Computed values

| crystal | symmetry | case | theory | remark | result |
|---|---|---|---|---|---|
| HgCd5Se3Te3 | Cm, no. 8 | uniaxially strained by +1% along [100] | PBEsol | - | strain-induced change in total energy 0.292 meV atom⁻¹; σ (uniaxial, tension positive) 0.369 GPa |
| SnCsI2Br | P4/mmm, no. 123 | under biaxial strain of +0.8% in the (001) plane | MACE-MPA-0+D3(BJ) (machine-learned potential) | - | strain-induced change in total energy 0.798 meV atom⁻¹; ⟨σ_∥⟩ (tension positive) 0.349 GPa |
| In6N5P | P3m1, no. 156 | under biaxial strain of +1.6% in the (0001) plane | PET-OMAD-S (machine-learned potential) | - | strain-induced change in total energy 5.261 meV atom⁻¹; ⟨σ_∥⟩ (tension positive) 3.044 GPa |
| cubic MoNa2O4 | - | under biaxial strain of +0.75% in the (111) plane | PBE | - | strain-induced change in total energy 0.311 meV atom⁻¹; ⟨σ_∥⟩ (tension positive) 0.681 GPa |
| Cs2Te3 | Cmc21, no. 36 | shear strain of +2.25% between the [100] and [010] directions | PET-OMAD-S (machine-learned potential) | - | strain-induced change in total energy 0.477 meV atom⁻¹; τ 0.164 GPa |
| Ba3Ti2SnO9 | Cmmm | +1.2% uniaxial strain along [100] | r²SCAN+D3(BJ)-ATM | - | strain-induced change in total energy 1.665 meV atom⁻¹; σ (uniaxial, tension positive) 3.375 GPa |
| BiSb3Se4Te2 | Pm, no. 6 | biaxially strained by +3% in the (001) plane, cell otherwise fixed | PBE+D3 | - | strain-induced change in total energy 15.90 meV atom⁻¹; ⟨σ_∥⟩ (tension positive) 2.604 GPa |
| Se2S | C2, no. 5 | biaxially strained by -3% in the (001) plane, cell otherwise fixed | LDA | - | strain-induced change in total energy 9.160 meV atom⁻¹; ⟨σ_∥⟩ (tension positive) -2.207 GPa |
| HfTiSe4 | - | sheet, +1% uniaxial strain along a shortest lattice vector | LDA | - | strain-induced change in total energy 0.844 meV atom⁻¹; uniaxial stress as force per unit width (positive for tension) 0.718 N/m |
| InSbSe2Te | R3m | -2% biaxial strain in the (0001) plane | PBEsol+D3(BJ) | - | strain-induced change in total energy 5.885 meV atom⁻¹; ⟨σ_∥⟩ (tension positive) -1.785 GPa |
| AlFeBi2O6 | R3, no. 146 | shear strain of +4.5% between the [1-100] and [0001] directions | MACE-MPA-0+D3(BJ) (machine-learned potential) | - | strain-induced change in total energy 3.678 meV atom⁻¹; τ 2.141 GPa |
| AlGaInSb3 | Imm2, no. 44 | shear strain of +1.5% between the [010] and [100] directions | PET-OMat-S (machine-learned potential) | - | strain-induced change in total energy 0.391 meV atom⁻¹; τ 0.249 GPa |
| Pd3Pt3GeSi2 | P-62m, no. 189 | under biaxial strain of +2.4% in the (0001) plane | PET-OMat-S (machine-learned potential) | - | strain-induced change in total energy 8.951 meV atom⁻¹; ⟨σ_∥⟩ (tension positive) 3.408 GPa |
| CdYCsSe3 | Cmcm, no. 63 | under biaxial strain of -2% in the (010) plane | AM05 | - | strain-induced change in total energy 5.957 meV atom⁻¹; ⟨σ_∥⟩ (tension positive) -1.556 GPa |
| MnLi2F4 | Cmmm, no. 65 | biaxially strained by +2% in the (001) plane, cell otherwise fixed | MACE-MPA-0 (machine-learned potential) | - | strain-induced change in total energy 4.122 meV atom⁻¹; ⟨σ_∥⟩ (tension positive) 2.603 GPa |
| Bi3SbTe6 | R3m | -2% biaxial strain in the (0001) plane | GFN1-xTB (tight binding) | - | strain-induced change in total energy 4.488 meV atom⁻¹; ⟨σ_∥⟩ (tension positive) -1.207 GPa |
| Ga2O3 | Pbcn, no. 60 | biaxially strained by +2.4% in the (001) plane, cell otherwise fixed | SevenNet-0 (machine-learned potential) | - | strain-induced change in total energy 15.99 meV atom⁻¹; ⟨σ_∥⟩ (tension positive) 10.27 GPa |
| ordered PbSe0.5Te0.5 | Pmc21, no. 26 | under biaxial strain of +1.5% in the (100) plane | PBEsol | doubtful | strain-induced change in total energy 2.623 meV atom⁻¹ |
| Ga2InScO6 | R3, no. 146 | under biaxial strain of +2% in the (0001) plane | MACE-MPA-0+D3(BJ) (machine-learned potential) | - | strain-induced change in total energy 9.745 meV atom⁻¹; ⟨σ_∥⟩ (tension positive) 6.963 GPa |
| TaNb3P4 | C2 | -3% biaxial strain in the (001) plane | PET-OMat-S (machine-learned potential) | - | strain-induced change in total energy 42.91 meV atom⁻¹; ⟨σ_∥⟩ (tension positive) -14.98 GPa |
| ordered W0.875Mo0.125 | P-4m2, no. 115 | uniaxially strained by +3% along [110] | GFN1-xTB (tight binding) | - | strain-induced change in total energy 6.881 meV atom⁻¹; σ (uniaxial, tension positive) 3.828 GPa |
| BC2N | P2221 | -1% uniaxial strain along [001] | PBEsol | - | strain-induced change in total energy 1.597 meV atom⁻¹; σ (uniaxial, tension positive) -8.384 GPa |
| NbP | I41md, no. 109 | under biaxial strain of +3% in the (001) plane | PET-MAD-S 1.6+D3(BJ) (machine-learned potential) | - | strain-induced change in total energy 27.02 meV atom⁻¹; ⟨σ_∥⟩ (tension positive) 9.007 GPa |
| Mo2SSe3 | - | sheet, +1.5% biaxial strain in its plane | Stillinger-Weber (force field) | - | strain-induced change in total energy 5.456 meV atom⁻¹; average in-plane stress σ_2D (+ tensile, − compressive) 1.829 N/m |
| Sn2CdZnO6 | Cm, no. 8 | uniaxially strained by -2.25% along [001] | SevenNet-l3i5 (machine-learned potential) | - | strain-induced change in total energy 0.745 meV atom⁻¹; σ (uniaxial, tension positive) -0.816 GPa |
| Sn2Cu3Ni3 | Amm2, no. 38 | under biaxial strain of +2.4% in the (100) plane | MACE-MPA-0 (machine-learned potential) | - | strain-induced change in total energy 8.845 meV atom⁻¹; ⟨σ_∥⟩ (tension positive) 4.013 GPa |
| AlTi3 | P63/mmc, no. 194 | shear strain of +2.4% between the [0001] and [1-100] directions | LDA | - | strain-induced change in total energy 1.690 meV atom⁻¹; τ 1.458 GPa |
| K3NaCr2O8 | P-3m1 | -2% uniaxial strain along [0001] | SevenNet-l3i5 (machine-learned potential) | - | strain-induced change in total energy 1.244 meV atom⁻¹; σ (uniaxial, tension positive) -1.228 GPa |
| Sn4C3Ge | R3m | +1.6% biaxial strain in the (0001) plane | LDA | doubtful | strain-induced change in total energy 5.004 meV atom⁻¹ |
| Co4HfNbSi4 | Cmmm | +0.8% biaxial strain in the (010) plane | MACE-MPA-0 (machine-learned potential) | - | strain-induced change in total energy 1.489 meV atom⁻¹; ⟨σ_∥⟩ (tension positive) 2.244 GPa |
| Sr2BaO3 | P-3m1, no. 164 | uniaxially strained by -3% along [0001] | PBEsol | - | strain-induced change in total energy 6.175 meV atom⁻¹; σ (uniaxial, tension positive) -3.417 GPa |
| SnGe2 | P-6m2, no. 187 | under biaxial strain of -1% in the (0001) plane | PBE | - | strain-induced change in total energy 2.356 meV atom⁻¹; ⟨σ_∥⟩ (tension positive) -1.286 GPa |